Calculated properties

- Si₃GeS₄Se₄ (space group P1, #1): rev-vdW-DF2 ΔH_mix relative to SiSSe (P21/c) and GeSSe (P21/c) 0.478 meV per atom
- SiGeS₂Se₂ (space group P2₁, #4): HSE12 (remark: doubtful: it includes the strain energy of another functional's geometry) ΔH_mix relative to SiSSe (P21/c) and GeSSe (P21/c) -0.807 meV per atom